Calculations on a surface Hf atom (bonded to 6 O, and to Cl of the adsorbate; 1.1 Å below the adsorbate-free surface's top heavy atom; Hf-O 2.04 to 2.22 Å, Hf-adsorbate Cl 2.73 Å) beside intact adsorbed SiCl4 on hydroxylated (001) surface of monoclinic HfO2 with 7.6 bridging OH groups per nm² (surface coverage 0.95 nm⁻²) with r2SCAN ΔSCF on r2SCAN+rVV10 geometries (remark: its lab check passed, but had no case like this; less sure for a transition metal in a compound) yield a core-level Hf 4f7/2 binding-energy shift (relative to the substrate's own line) of 0.49 eV, an initial-state part of the Hf 4f7/2 shift (relative to the substrate's own line) of 0.38 eV and a final-state (screening) part of the Hf 4f7/2 shift (relative to the substrate's own line) of 0.11 eV.